Calculated properties

With r2SCAN+rVV10//rev-vdW-DF2, we obtain for the surface reaction HCOOH* → CHOH* + O* over Ru(10-15) at a chd coverage of 1.2 per nm² (1.69 nm² cell, chd: 1,3-cyclohexadiene) (remark: the same calculation in rev-vdW-DF2 missed its lab check on clean surfaces' barriers; any barrier to entering the layer is left out) an energy of the transition state relative to the gas-phase reactant of -0.64 eV. Calculations on the reaction IrCp(CO)2* → IrCp(CO)* + CO* on Ir(211) precovered with 7.7 CO per nm² (periodic surface cell of 1.82 square nanometres) with RPBE//rev-vdW-DF2 yield an energy of the transition state relative to the gas-phase reactant of 0.80 eV and an energy of the transition state less that on the clean surface, both relative to the gas of 3.41 eV.